Calculations on a Zn atom (bonded to 4 O at 1.93 to 2.03 Å) in non-crystalline Ga-Zn oxide of metal composition Ga:Zn = 1:1 (defect-free quenched configuration #8) with r²SCAN (remark: such values missed their lab check; a learned potential made the glass) yield a quadrupole coupling C_Q of ⁶⁷Zn of 21.9 MHz and a field-gradient asymmetry η of 0.70. With LAK on r2SCAN geometries, we obtain for a Zn atom (bonded to 4 O; 3.50 Å from the defect) at interstitial H (charge +1; as a hydroxyl; nearest metals Ga at 2.5 Å, In at 2.5 Å, Ga at 2.8 Å, Zn at 2.9 Å and In at 2.9 Å) in amorphous 2:1:3 indium-gallium-zinc oxide (remark: such values missed their lab check; a learned potential made the glass) a quadrupole coupling C_Q of ⁶⁷Zn of -19.3 MHz. Calculations on a Zn atom (bonded to 4 O at 1.88 to 2.12 Å) in amorphous In-Zn oxide (In:Zn = 1:5) (defect-free, quenched sample 6) with r²SCAN (remark: such values missed their lab check; a learned potential made the glass) yield a quadrupole coupling C_Q of ⁶⁷Zn of -27.1 MHz and a field-gradient asymmetry η of 0.69. With HSE06 on r2SCAN geometries, we obtain for a Zn atom (bonded to 4 O at 1.91 to 2.11 Å) (the higher in coupling of 2 such) in non-crystalline Ga-Zn oxide of metal composition Ga:Zn = 1:2 (defect-free quenched configuration #5) (remark: such values missed their lab check; a learned potential made the glass) a quadrupole coupling C_Q of ⁶⁷Zn of 19.9 MHz. With HSE06 on r2SCAN geometries, we obtain for a Zn atom (bonded to 6 O; to 4 O without the defect; 3.74 Å from the defect) at an O vacancy with one H 3.2 Å away (charge -1; as H on metal; the missing O was bonded to 4 Zn; the metals nearest to the vacant site are Zn at 1.5 Å, Zn at 1.6 Å, Zn at 2.0 Å, Zn at 2.7 Å and Zn at 3.2 Å) in non-crystalline In-Zn oxide of metal composition In:Zn = 1:3 (remark: such values missed their lab check; a learned potential made the glass; it may ionize in a larger cell; metals trap two of the electrons, and in HSE06 such forms are almost never as stable as charge +1) a quadrupole coupling C_Q of ⁶⁷Zn of -4.4 MHz. Calculations on a Zn atom (bonded to 4 O; 3.61 Å from the defect) at an O vacancy holding two H (charge +2; as one H on metal and a hydroxyl; the missing O was bonded to 1 In and 3 Zn; nearest metals Zn at 1.9 Å, Zn at 2.0 Å, In at 2.2 Å, Zn at 2.2 Å and Zn at 2.8 Å) in amorphous In-Zn oxide (In:Zn = 1:2) with r²SCAN (remark: such values missed their lab check; a learned potential made the glass) yield a quadrupole coupling C_Q of ⁶⁷Zn of 36.1 MHz and a field-gradient asymmetry η of 0.28. Calculations on a Zn atom (bonded to 4 O; 3.14 Å from the defect) at an O vacancy with one H 2.5 Å away (charge -1; as H on metal; the missing O was bonded to 1 Ga and 3 Zn; the metals nearest to the vacant site are Ga at 1.6 Å, Zn at 1.6 Å, Zn at 1.7 Å, Zn at 2.5 Å and Ga at 3.2 Å) in non-crystalline Ga-Zn oxide of metal composition Ga:Zn = 1:5 with r²SCAN (remark: such values missed their lab check; a learned potential made the glass; metals trap two of the electrons, and in HSE06 such forms are almost never as stable as charge +1) yield a quadrupole coupling C_Q of ⁶⁷Zn of 15.3 MHz and a field-gradient asymmetry η of 0.74. Calculations on a Zn atom (bonded to 4 O; to 5 O without the defect; 3.94 Å from the defect) at an O vacancy with one H 2.2 Å away (charge -1; as H on metal; the missing O was bonded to 2 Ga and 1 Zn; the metals nearest to the vacant site are Ga at 1.4 Å, Ga at 1.6 Å, Zn at 2.4 Å, Ga at 2.7 Å and Zn at 3.1 Å) in non-crystalline Ga-Zn oxide of metal composition Ga:Zn = 5:1 with LAK on r2SCAN geometries (remark: such values missed their lab check; a learned potential made the glass; metals trap two of the electrons) yield a quadrupole coupling C_Q of ⁶⁷Zn of -27.7 MHz. With HSE06 on r2SCAN geometries, we obtain for a Zn atom (bonded to 4 O; 3.70 Å from the defect) at interstitial H (charge -1; as H on metal; nearest metals In at 1.8 Å, Ga at 2.5 Å, Zn at 2.7 Å, In at 3.0 Å and Ga at 3.1 Å) in amorphous In-Ga-Zn oxide (In:Ga:Zn = 3:2:1) (remark: such values missed their lab check; a learned potential made the glass; usually not the lowest form at this charge) a quadrupole coupling C_Q of ⁶⁷Zn of 31.6 MHz. Calculations on a Zn atom (neighbours O at 1.94, 1.95 and 2.05 Å; H at 1.76 Å; nearest metal Zn at 2.62 Å; 1.76 Å from the defect) at an O vacancy holding two H (charge +2; as one H on metal and a hydroxyl; the missing O was bonded to 1 Ga and 3 Zn; nearest metals Zn at 1.8 Å, Zn at 1.9 Å, Ga at 2.2 Å, Zn at 2.9 Å and Ga at 3.3 Å) in amorphous 1:3:2 indium-gallium-zinc oxide with HSE06 on r2SCAN geometries (remark: such values missed their lab check; a learned potential made the glass; the sign means little, as η is near 1) yield a quadrupole coupling C_Q of ⁶⁷Zn of -17.1 MHz and a field-gradient asymmetry η of 0.88. With HSE06 on r2SCAN geometries, we obtain for a Zn atom (bonded to 4 O at 1.89 to 2.02 Å) in amorphous 2:1:2 indium-gallium-zinc oxide (defect-free quenched configuration #5) (remark: such values missed their lab check; a learned potential made the glass; the sign means little, as η is near 1) a quadrupole coupling C_Q of ⁶⁷Zn of -16.4 MHz. With r²SCAN, we obtain for a Zn atom (bonded to 3 O and 1 H; to 4 O without the defect; 1.88 Å from the defect) at an O vacancy holding two H (charge +2; as one H on metal and a hydroxyl; the missing O was bonded to 1 In and 2 Zn; nearest metals Zn at 1.9 Å, Zn at 2.0 Å, In at 2.1 Å, In at 3.3 Å and Ga at 3.4 Å) in amorphous 3:1:2 indium-gallium-zinc oxide (remark: such values missed their lab check; a learned potential made the glass) a quadrupole coupling C_Q of ⁶⁷Zn of 19.0 MHz and a field-gradient asymmetry η of 0.79. With HSE06 on r2SCAN geometries, we obtain for a Zn atom (bonded to 4 O; 3.95 Å from the defect) at an O vacancy holding one H (charge -1; as H on metal; the missing O was bonded to 2 Ga and 1 Zn; nearest metals Ga at 1.4 Å, Zn at 1.9 Å, Ga at 2.3 Å, Ga at 3.0 Å and Zn at 3.4 Å) in amorphous InGaZnO4 (remark: such values missed their lab check; a learned potential made the glass; it may ionize in a larger cell; metals trap two of the electrons, and in HSE06 such forms are almost never as stable as charge +1) a quadrupole coupling C_Q of ⁶⁷Zn of 16.9 MHz. With r²SCAN, we obtain for a Zn atom (bonded to 4 O; 3.67 Å from the defect) at an O vacancy holding two H (charge 0; as two H on metals; the missing O was bonded to 1 In and 2 Ga; nearest metals In at 1.9 Å, Ga at 2.0 Å, Ga at 2.5 Å, Ga at 3.2 Å and Ga at 3.6 Å) in amorphous In-Ga-Zn oxide (In:Ga:Zn = 2:3:1) (remark: such values missed their lab check; a learned potential made the glass; includes a lasting rearrangement of the glass) a quadrupole coupling C_Q of ⁶⁷Zn of 20.1 MHz and a field-gradient asymmetry η of 0.09. With HSE06 on r2SCAN geometries, we obtain for a Zn atom (bonded to 5 O at 1.98 to 2.15 Å) in amorphous In-Ga-Zn oxide (In:Ga:Zn = 5:1:3) (defect-free, quenched sample 5) (remark: such values missed their lab check; a learned potential made the glass) a quadrupole coupling C_Q of ⁶⁷Zn of 22.0 MHz. Calculations on a Zn atom (bonded to 4 O at 1.88 to 2.09 Å) in non-crystalline Ga-Zn oxide of metal composition Ga:Zn = 2:1 (defect-free quenched configuration #8) with r²SCAN (remark: such values missed their lab check; a learned potential made the glass) yield a quadrupole coupling C_Q of ⁶⁷Zn of 22.6 MHz and a field-gradient asymmetry η of 0.79. With r²SCAN, we obtain for a Zn atom (bonded to 4 O; 3.40 Å from the defect) at an O vacancy holding one H (charge +1; as H on metal; the missing O was bonded to 1 Ga and 2 Zn; nearest metals Ga at 1.8 Å, Zn at 2.1 Å, Zn at 2.8 Å, Zn at 3.2 Å and Zn at 3.3 Å) in amorphous 1:1:4 indium-gallium-zinc oxide (remark: such values missed their lab check; a learned potential made the glass; the sign means little, as η is near 1) a quadrupole coupling C_Q of ⁶⁷Zn of -17.1 MHz and a field-gradient asymmetry η of 0.90. Calculations on a Zn atom (bonded to 4 O at 1.99 to 2.14 Å) in amorphous 1:2:1 indium-gallium-zinc oxide (defect-free quenched configuration #5) with HSE06 on r2SCAN geometries (remark: such values missed their lab check; a learned potential made the glass) yield a quadrupole coupling C_Q of ⁶⁷Zn of -24.6 MHz. Calculations on a Zn atom (bonded to 4 O at 1.94 to 1.99 Å) (the lower in coupling of 2 such) in amorphous In-Ga-Zn oxide (In:Ga:Zn = 5:1:6) (defect-free, quenched sample 7) with HSE06 on r2SCAN geometries (remark: such values missed their lab check; a learned potential made the glass) yield a quadrupole coupling C_Q of ⁶⁷Zn of 13.4 MHz. With HSE06 on r2SCAN geometries, we obtain for a Zn atom (bonded to 4 O; 2.62 Å from the defect) at interstitial H (charge -1; as a hydroxyl; nearest metals Zn at 2.6 Å, Zn at 2.6 Å, Zn at 2.6 Å, Ga at 2.7 Å and Zn at 2.7 Å) in amorphous In-Ga-Zn oxide (In:Ga:Zn = 1:3:6) (remark: such values missed their lab check; a learned potential made the glass; metals trap two of the electrons, and in HSE06 such forms are almost never as stable as charge +1; includes a lasting rearrangement of the glass) a quadrupole coupling C_Q of ⁶⁷Zn of -24.8 MHz. With r²SCAN, we obtain for a Zn atom (bonded to 4 O at 1.91 to 2.21 Å) in amorphous In-Zn oxide (In:Zn = 1:1) (defect-free, quenched sample 5) (remark: such values missed their lab check; a learned potential made the glass) a quadrupole coupling C_Q of ⁶⁷Zn of 36.3 MHz and a field-gradient asymmetry η of 0.71. Calculations on a Zn atom (bonded to 5 O; 3.58 Å from the defect) at an O vacancy holding one H (charge -1; as H on metal; the missing O was bonded to 1 In, 1 Ga and 1 Zn; nearest metals Ga at 1.8 Å, Zn at 2.5 Å, In at 2.6 Å, Zn at 3.0 Å and In at 3.5 Å) in amorphous 4:2:3 indium-gallium-zinc oxide with HSE06 on r2SCAN geometries (remark: such values missed their lab check; a learned potential made the glass; it may ionize in a larger cell; metals trap two of the electrons, and in HSE06 such forms are almost never as stable as charge +1; the sign means little, as η is near 1) yield a quadrupole coupling C_Q of ⁶⁷Zn of -13.1 MHz. Calculations on a Zn atom (bonded to 4 O; 3.67 Å from the defect) at two interstitial H from a split H2 (charge 0; as one H on metal and a hydroxyl; the metals nearest to either H are Zn at 1.6 Å, Zn at 2.4 Å, In at 2.5 Å, Zn at 2.6 Å and In at 2.7 Å) in non-crystalline In-Zn oxide of metal composition In:Zn = 2:1 with LAK on r2SCAN geometries (remark: such values missed their lab check; a learned potential made the glass; the sign means little, as η is near 1) yield a quadrupole coupling C_Q of ⁶⁷Zn of -20.3 MHz.